Simulation summary

DFT-r2SCAN gives an isolated Pb impurity in cobalt digermanide (Cmce) an enthalpy of solution of Pb of 1.46 eV, a heat of solution of lead at its solubility limit of 1.46 eV and a change in supercell volume due to one Pb atom of 11.5 Å³.

r2SCAN+rVV10 predicts that As4 Cd1 Mg1 Sn2 (I-4) has a crystallographic density Dx of 5.06 g/cm^3, a ΔE vs. competing phases of 0 meV per atom and an E_coh of 3.08 eV per atom.